First-principles data

I1 Li6 O5 Sb1 in #216 by DFT-PBEsol -> bulk modulus 54 GPa
Mn1 Ru1 Ta2 in #225 by hybrid DFT (HSE06) -> heat of formation -0.1 eV per atom